First-principles data

We ran r²SCAN on the 14 O atoms (those within 4 Å of the defect) at an O vacancy holding one H (charge -1; as H on metal; the missing O was bonded to 1 In, 1 Ga and 2 Zn; nearest metals In at 1.8 Å, Zn at 2.0 Å, Zn at 2.3 Å, Ga at 2.7 Å and Ga at 3.5 Å) in amorphous In-Ga-Zn oxide (In:Ga:Zn = 2:1:1) (remark: not checked against measurements; a learned potential made the glass; it may ionize in a larger cell; metals trap two of the electrons, and in HSE06 such forms are almost never as stable as charge +1; without the cell's charged background, about 0.2 eV higher per unit of positive charge) and found that its mean O 1s ΔBE (initial state, same atoms, defective minus defect-free) is -0.07 eV.
We ran PBEsol on HSE06 geometries on the model's 4 O atoms bonded to two Zn, one Ga and one In in the amorphous InGaZnO4 in a stack of amorphous InGaZnO4 with an amorphous HfO2 overlayer (remark: atoms' shifts narrowly missed their lab check; one small model of the interface) and found that its mean O 1s chemical shift (initial state) from the average binding energy in the bulk-like region of the amorphous InGaZnO4 is 0.00 eV, its minimum initial-state O 1s core-level shift relative to the mean line inside the amorphous InGaZnO4 is -0.31 eV and its highest O 1s core-level BE shift excluding final-state effects, referenced to the mean line inside the amorphous InGaZnO4 is 0.22 eV.
When the 10 non-hydroxyl O atoms (those within 4 Å of the defect) at interstitial H (charge +1; as a hydroxyl; nearest metals Zn at 2.3 Å, Zn at 2.6 Å, Zn at 2.6 Å, In at 2.7 Å and In at 2.8 Å) in amorphous In-Ga-Zn-O (In:Ga:Zn = 1:1:2) is calculated with r²SCAN (remark: not checked against measurements; a learned potential made the glass; without the cell's charged background, about 0.2 eV higher per unit of positive charge), the mean O 1s ΔBE (initial state, same atoms, defective minus defect-free) is -0.09 eV.
When the 15 O atoms (those within 4 Å of the defect) at an O vacancy holding two H (charge 0; as two H on metals; the missing O was bonded to 3 In; nearest metals In at 1.7 Å, In at 2.3 Å, In at 2.3 Å, In at 3.1 Å and In at 3.6 Å) in amorphous In-Ga-Zn-O (In:Ga:Zn = 10:1:1) is calculated with r²SCAN (remark: not checked against measurements; a learned potential made the glass), the mean O 1s ΔBE (initial state, same atoms, defective minus defect-free) is 0.02 eV.
When the 18 non-hydroxyl O atoms (those within 4 Å of the defect) at an O vacancy holding two H (charge +2; as one H on metal and a hydroxyl; the missing O was bonded to 1 Ga and 3 Zn; nearest metals Ga at 1.7 Å, Zn at 2.0 Å, Zn at 2.1 Å, Zn at 2.4 Å and Ga at 3.3 Å) in amorphous In-Ga-Zn-O (In:Ga:Zn = 1:3:6) is calculated with r²SCAN (remark: not checked against measurements; a learned potential made the glass; includes a lasting rearrangement of the glass; without the cell's charged background, about 0.2 eV higher per unit of positive charge), the mean O 1s ΔBE (initial state, same atoms, defective minus defect-free) is 0.20 eV.
When the 14 O atoms (those within 4 Å of the defect) at an O vacancy holding two H (charge 0; as two H on metals; the missing O was bonded to 3 In and 1 Zn; nearest metals Zn at 1.9 Å, In at 2.2 Å, In at 2.2 Å, In at 2.3 Å and Ga at 3.1 Å) in amorphous InGaZnO4 quenched at 3 K/ps is calculated with r²SCAN (remark: not checked against measurements; a learned potential made the glass), the mean O 1s ΔBE (initial state, same atoms, defective minus defect-free) is 0.15 eV.
We ran r²SCAN on the 12 O atoms (those within 4 Å of the defect) at an O vacancy (charge +2; the missing O was bonded to 1 In and 2 Ga; nearest metals Ga at 1.8 Å, Ga at 2.2 Å, In at 2.7 Å, Ga at 3.5 Å and Ga at 3.5 Å) in amorphous In-Ga oxide (In:Ga = 1:2) (remark: not checked against measurements; a learned potential made the glass; includes a lasting rearrangement of the glass; without the cell's charged background, about 0.2 eV higher per unit of positive charge) and found that its mean O 1s ΔBE (initial state, same atoms, defective minus defect-free) is -0.03 eV.
We ran r²SCAN on the 12 non-hydroxyl O atoms (those within 4 Å of the defect) at interstitial H (charge +1; as a hydroxyl; nearest metals In at 2.6 Å, In at 2.7 Å, Zn at 2.7 Å, Zn at 2.8 Å and Zn at 3.0 Å) in amorphous In-Ga-Zn-O (In:Ga:Zn = 2:1:2) (remark: not checked against measurements; a learned potential made the glass; without the cell's charged background, about 0.2 eV higher per unit of positive charge) and found that its mean O 1s ΔBE (initial state, same atoms, defective minus defect-free) is 0.05 eV.
When the 12 O atoms (those within 4 Å of the defect) at an O vacancy holding one H (charge -1; as H on metal; the missing O was bonded to 1 In, 1 Ga and 1 Zn; nearest metals Ga at 1.6 Å, In at 2.2 Å, Zn at 2.9 Å, In at 3.3 Å and In at 3.5 Å) in amorphous In-Ga-Zn oxide (In:Ga:Zn = 5:1:6) is calculated with r²SCAN (remark: not checked against measurements; a learned potential made the glass; it may ionize in a larger cell; metals trap two of the electrons, and in HSE06 such forms are almost never as stable as charge +1; without the cell's charged background, about 0.2 eV higher per unit of positive charge), the mean O 1s ΔBE (initial state, same atoms, defective minus defect-free) is -0.13 eV.
When the model's 79 O atoms bonded to three Al in the amorphous Al2O3 in a stack of amorphous Al2O3 capacitor with W(110) electrodes and 6.2 excess O atoms per nm² is calculated with PBEsol on r2SCAN geometries (remark: atoms' shifts narrowly missed their lab check; one small model of the interface; the stack has a lower, rebuilt form; the shift's zero is unsure by a few tenths of an eV), the average initial-state contribution to the O 1s binding-energy shift, measured from the mean line 3 to 5.5 Å into the amorphous Al2O3 from the metal is 0.03 eV, the lowest oxygen 1s core-level binding-energy shift (initial state) from the average over the amorphous Al2O3 region 3 to 5.5 Å from the metal is -0.90 eV and the maximum initial-state O 1s core-level shift relative to the mean line in amorphous Al2O3 3 to 5.5 Å from the metal is 0.78 eV.
When the 12 non-hydroxyl O atoms (those within 4 Å of the defect) at interstitial H (charge +1; as a hydroxyl; nearest metals Zn at 2.3 Å, In at 2.7 Å, Zn at 2.7 Å, Zn at 2.8 Å and In at 2.8 Å) in non-crystalline In-Zn oxide of metal composition In:Zn = 1:3 is calculated with r²SCAN (remark: not checked against measurements; a learned potential made the glass; without the cell's charged background, about 0.2 eV higher per unit of positive charge), the mean O 1s ΔBE (initial state, same atoms, defective minus defect-free) is 0.12 eV.
When the 12 O atoms (those within 4 Å of the defect) at an O vacancy (charge 0; the missing O was bonded to 1 In, 1 Ga and 2 Zn; nearest metals Ga at 1.6 Å, In at 1.7 Å, Zn at 2.4 Å, Zn at 2.5 Å and Zn at 3.5 Å) in amorphous In-Ga-Zn-O (In:Ga:Zn = 4:1:1) is calculated with r²SCAN (remark: not checked against measurements; a learned potential made the glass), the mean O 1s ΔBE (initial state, same atoms, defective minus defect-free) is 0.08 eV.
We ran r²SCAN on the 17 non-hydroxyl O atoms (those within 4 Å of the defect) at an O vacancy holding two H (charge +2; as one H on metal and a hydroxyl; the missing O was bonded to 3 In and 1 Zn; nearest metals In at 2.0 Å, In at 2.5 Å, In at 2.6 Å, Zn at 2.6 Å and In at 3.6 Å) in amorphous In-Ga-Zn oxide (In:Ga:Zn = 5:1:3) (remark: not checked against measurements; a learned potential made the glass; without the cell's charged background, about 0.2 eV higher per unit of positive charge) and found that its mean O 1s ΔBE (initial state, same atoms, defective minus defect-free) is 0.21 eV.
We ran r²SCAN on the 15 O atoms (those within 4 Å of the defect) at an O vacancy holding two H (charge 0; as two H on metals; the missing O was bonded to 1 In, 1 Ga and 2 Zn; nearest metals Ga at 1.9 Å, Zn at 2.1 Å, Zn at 2.1 Å, In at 2.4 Å and Zn at 3.3 Å) in amorphous In-Ga-Zn oxide (In:Ga:Zn = 2:1:3) (remark: not checked against measurements; a learned potential made the glass) and found that its mean O 1s ΔBE (initial state, same atoms, defective minus defect-free) is -0.02 eV.
When the model's 48 O atoms bonded to three Hf in the monoclinic HfO2(010) in a stack of monoclinic HfO2(010) between Mo(110) electrodes is calculated with PBEsol on r2SCAN geometries (remark: atoms' shifts narrowly missed their lab check; one small model of the interface; the shift's zero is unsure by a few tenths of an eV), the average initial-state O 1s XPS shift from the mean binding energy in the monoclinic HfO2(010) region 3–5.5 Å away from the metal is -0.26 eV, the minimum initial-state O 1s core-level shift relative to the mean line position 3 to 5.5 Å from the metal in monoclinic HfO2(010) is -0.56 eV and the maximum initial-state contribution to the O 1s chemical shift with respect to the average over monoclinic HfO2(010) sites 3 to 5.5 Å from the metal is 0.14 eV.
We ran r²SCAN on the 98 O atoms in amorphous In-Ga-Zn-O (In:Ga:Zn = 2:2:1) (defect-free, melt-quenched sample 4) (remark: not checked against measurements; a learned potential made the glass) and found that its mean initial-state ΔEB(O 1s) for the 4 sites with O–In coordination number 3 (zero at the mean of all O sites) is -0.37 eV, its initial-state ΔBE(O 1s), avg. of the 5 atoms bonded to 3 In + 1 Ga vs. avg. of all O is 0.18 eV, its mean initial-state ΔEB(O 1s) for the 4 sites with O–In coordination number 4 (zero at the mean of all O sites) is 0.00 eV, its initial-state ΔBE(O 1s), avg. of the 13 atoms bonded to 1 In + 2 Ga vs. avg. of all O is 0.23 eV, its average initial-state O 1s binding energy shift of the 4 atoms coordinated by 1 In, 2 Ga and 1 Zn relative to the overall O average is 0.19 eV and its average initial-state O 1s binding energy shift of the 11 atoms coordinated by 1 In, 1 Ga and 1 Zn relative to the overall O average is -0.14 eV.
When the 90 O atoms in amorphous In-Zn oxide (In:Zn = 1:1) (defect-free, quenched sample 4) is calculated with r²SCAN (remark: not checked against measurements; a learned potential made the glass), the initial-state ΔBE(O 1s), avg. of the 4 atoms bonded to 2 In + 1 Zn vs. avg. of all O is -0.45 eV, the initial-state ΔBE(O 1s), avg. of the 22 atoms bonded to 2 In + 2 Zn vs. avg. of all O is 0.04 eV, the initial-state ΔBE(O 1s), avg. of the 3 atoms bonded to 2 In + 3 Zn vs. avg. of all O is -0.09 eV, the mean initial-state ΔEB(O 1s) for the 4 sites with O–In coordination number 3 (zero at the mean of all O sites) is -0.15 eV, the initial-state ΔBE(O 1s), avg. of the 23 atoms bonded to 3 In + 1 Zn vs. avg. of all O is 0.05 eV and the mean initial-state ΔEB(O 1s) for the 10 sites with O–In coordination number 4 (zero at the mean of all O sites) is 0.01 eV.
We ran r²SCAN on the 13 O atoms (those within 4 Å of the defect) at an O vacancy (charge +2; the missing O was bonded to 4 In; nearest metals In at 2.1 Å, In at 2.2 Å, In at 2.4 Å, In at 2.8 Å and In at 3.6 Å) in amorphous In-Zn oxide (In:Zn = 5:1) (remark: not checked against measurements; a learned potential made the glass; without the cell's charged background, about 0.2 eV higher per unit of positive charge) and found that its mean O 1s ΔBE (initial state, same atoms, defective minus defect-free) is 0.02 eV.
When the 12 O atoms (those within 4 Å of the defect) at an O vacancy (charge +2; the missing O was bonded to 3 Ga; nearest metals Ga at 2.3 Å, Ga at 2.3 Å, Ga at 2.6 Å, Ga at 2.8 Å and Ga at 3.5 Å) in non-crystalline Ga-Zn oxide of metal composition Ga:Zn = 5:1 is calculated with r²SCAN (remark: not checked against measurements; a learned potential made the glass; without the cell's charged background, about 0.2 eV higher per unit of positive charge), the mean O 1s ΔBE (initial state, same atoms, defective minus defect-free) is -0.06 eV.
We ran r²SCAN on the 13 non-hydroxyl O atoms (those within 4 Å of the defect) at interstitial H (charge +1; as a hydroxyl; nearest metals Ga at 2.5 Å, Ga at 2.5 Å, In at 2.6 Å, Ga at 2.9 Å and Ga at 3.3 Å) in amorphous In-Ga-Zn-O (In:Ga:Zn = 1:2:1) (remark: not checked against measurements; a learned potential made the glass; without the cell's charged background, about 0.2 eV higher per unit of positive charge) and found that its mean O 1s ΔBE (initial state, same atoms, defective minus defect-free) is 0.11 eV.
We ran r²SCAN on the 15 O atoms (those within 4 Å of the defect) at an O vacancy holding one H (charge +1; as H on metal; the missing O was bonded to 3 In; nearest metals In at 2.1 Å, In at 2.1 Å, In at 2.1 Å, Ga at 3.5 Å and In at 3.8 Å) in amorphous In-Ga-Zn-O (In:Ga:Zn = 3:1:1) (remark: not checked against measurements; a learned potential made the glass; without the cell's charged background, about 0.2 eV higher per unit of positive charge) and found that its mean O 1s ΔBE (initial state, same atoms, defective minus defect-free) is 0.07 eV.
When the model's 3 O atoms bonded to two In and one Ga in the amorphous In3GaZn2O8 in a stack of amorphous In3GaZn2O8 with an amorphous Al2O3 overlayer is calculated with PBEsol on HSE06 geometries (remark: atoms' shifts narrowly missed their lab check; one small model of the interface), the mean O 1s chemical shift (initial state) from the average binding energy in the bulk-like region of the amorphous In3GaZn2O8 is -0.31 eV, the minimum initial-state O 1s core-level shift relative to the mean line inside the amorphous In3GaZn2O8 is -0.58 eV and the highest O 1s core-level BE shift excluding final-state effects, referenced to the mean line inside the amorphous In3GaZn2O8 is 0.06 eV.
We ran PBEsol on r2SCAN geometries on the model's 3 O atoms bonded to two Hf and two W in the orthorhombic Hf0.5Zr0.5O2 in a stack of orthorhombic Hf0.5Zr0.5O2 between W(001) electrodes (remark: atoms' shifts narrowly missed their lab check; one small model of the interface; the shift's zero is unsure by a few tenths of an eV) and found that its mean initial-state O 1s binding-energy shift (relative to the mean line 3 to 5.5 Å from the metal in the orthorhombic Hf0.5Zr0.5O2) is 0.74 eV, its lowest initial-state O 1s binding-energy shift (relative to the mean line 3 to 5.5 Å from the metal in the orthorhombic Hf0.5Zr0.5O2) is 0.70 eV and its highest initial-state O 1s binding-energy shift (relative to the mean line 3 to 5.5 Å from the metal in the orthorhombic Hf0.5Zr0.5O2) is 0.83 eV.
When the 102 O atoms in amorphous In-Ga-Zn-O (In:Ga:Zn = 1:4:1) (defect-free, melt-quenched sample 1) is calculated with r²SCAN (remark: not checked against measurements; a learned potential made the glass), the initial-state ΔBE(O 1s), avg. of the 19 atoms bonded to 2 Ga + 1 Zn vs. avg. of all O is -0.06 eV, the mean initial-state ΔEB(O 1s) for the 19 sites with O–Ga coordination number 3 (zero at the mean of all O sites) is 0.00 eV, the initial-state ΔBE(O 1s), avg. of the 5 atoms bonded to 3 Ga + 1 Zn vs. avg. of all O is 0.57 eV, the initial-state ΔBE(O 1s), avg. of the 4 atoms bonded to 2 In + 1 Ga vs. avg. of all O is -0.13 eV, the initial-state ΔBE(O 1s), avg. of the 3 atoms bonded to 2 In + 2 Ga vs. avg. of all O is -0.04 eV and the initial-state ΔBE(O 1s), avg. of the 28 atoms bonded to 1 In + 2 Ga vs. avg. of all O is -0.09 eV.
We ran PBEsol on r2SCAN geometries on the model's 9 O atoms bonded to two Hf and one Ti in the amorphous HfO2 in a stack of amorphous HfO2 between TiN(001) electrodes (remark: atoms' shifts narrowly missed their lab check; one small model of the interface; the stack has a lower, rebuilt form; the shift's zero is unsure by a few tenths of an eV) and found that its average initial-state contribution to the O 1s binding-energy shift, measured from the mean line 3 to 5.5 Å into the amorphous HfO2 from the metal is -0.25 eV, its lowest oxygen 1s core-level binding-energy shift (initial state) from the average over the amorphous HfO2 region 3 to 5.5 Å from the metal is -0.55 eV and its maximum initial-state O 1s core-level shift relative to the mean line in amorphous HfO2 3 to 5.5 Å from the metal is 0.02 eV.
We ran r²SCAN on the 10 O atoms (those within 4 Å of the defect) at interstitial H (charge -1; as H on metal; nearest metals In at 1.7 Å, In at 3.1 Å, In at 3.3 Å, Ga at 3.6 Å and Zn at 3.7 Å) in amorphous In-Ga-Zn-O (In:Ga:Zn = 3:1:2) (remark: not checked against measurements; a learned potential made the glass; usually not the lowest form at this charge; without the cell's charged background, about 0.2 eV higher per unit of positive charge) and found that its mean O 1s ΔBE (initial state, same atoms, defective minus defect-free) is -0.13 eV.
We ran r²SCAN on the 12 O atoms (those within 4 Å of the defect) at interstitial H (charge -1; as H on metal; nearest metals Zn at 1.7 Å, Zn at 1.9 Å, Ga at 2.4 Å, Ga at 3.2 Å and Zn at 3.3 Å) in non-crystalline Ga-Zn oxide of metal composition Ga:Zn = 1:1 (remark: not checked against measurements; a learned potential made the glass; usually not the lowest form at this charge; without the cell's charged background, about 0.2 eV higher per unit of positive charge) and found that its mean O 1s ΔBE (initial state, same atoms, defective minus defect-free) is -0.07 eV.
We ran r²SCAN on the 84 O atoms in amorphous Ga-Zn oxide (Ga:Zn = 1:2) (defect-free, quenched sample 1) (remark: not checked against measurements; a learned potential made the glass) and found that its mean initial-state ΔEB(O 1s) for the 12 sites with O–Zn coordination number 4 (zero at the mean of all O sites) is -0.06 eV.
We ran r²SCAN on the 17 O atoms (those within 4 Å of the defect) at an O vacancy holding two H (charge 0; as two H on metals; the missing O was bonded to 1 Ga and 2 Zn; nearest metals Zn at 1.8 Å, Zn at 1.9 Å, Ga at 2.4 Å, Zn at 3.3 Å and Ga at 3.3 Å) in amorphous In-Ga-Zn-O (In:Ga:Zn = 1:1:4) (remark: not checked against measurements; a learned potential made the glass) and found that its mean O 1s ΔBE (initial state, same atoms, defective minus defect-free) is 0.01 eV.
We ran PBEsol on r2SCAN geometries on the model's 2 O atoms bonded to one Ta and one Ti in the amorphous Ta2O5 in a stack of a-Ta2O5 between two TiN(001) contacts (remark: atoms' shifts narrowly missed their lab check; one small model of the interface; the shift's zero is unsure by a few tenths of an eV) and found that its average initial-state contribution to the O 1s binding-energy shift, measured from the mean line 3 to 5.5 Å into the amorphous Ta2O5 from the metal is -0.36 eV, its lowest oxygen 1s core-level binding-energy shift (initial state) from the average over the amorphous Ta2O5 region 3 to 5.5 Å from the metal is -0.47 eV and its maximum initial-state O 1s core-level shift relative to the mean line in amorphous Ta2O5 3 to 5.5 Å from the metal is -0.26 eV.
We ran PBEsol on r2SCAN geometries on the model's 4 O atoms bonded to two Si and one W in the amorphous SiO2 in a stack of amorphous SiO2 capacitor with W(110) electrodes and 1.8 excess O atoms per nm² (remark: atoms' shifts narrowly missed their lab check; one small model of the interface; the stack has a lower, rebuilt form; the shift's zero is unsure by a few tenths of an eV) and found that its average initial-state contribution to the O 1s binding-energy shift, measured from the mean line 3 to 5.5 Å into the amorphous SiO2 from the metal is 0.51 eV, its lowest oxygen 1s core-level binding-energy shift (initial state) from the average over the amorphous SiO2 region 3 to 5.5 Å from the metal is 0.37 eV and its maximum initial-state O 1s core-level shift relative to the mean line in amorphous SiO2 3 to 5.5 Å from the metal is 0.61 eV.
We ran r²SCAN on the 14 O atoms (those within 4 Å of the defect) at an O vacancy holding one H (charge +1; as H on metal; the missing O was bonded to 2 In and 1 Ga; nearest metals In at 1.8 Å, In at 2.0 Å, Ga at 2.8 Å, In at 3.6 Å and Ga at 3.7 Å) in non-crystalline In-Ga oxide of metal composition In:Ga = 1:1 (remark: not checked against measurements; a learned potential made the glass; includes a lasting rearrangement of the glass; without the cell's charged background, about 0.2 eV higher per unit of positive charge) and found that its mean O 1s ΔBE (initial state, same atoms, defective minus defect-free) is -0.02 eV.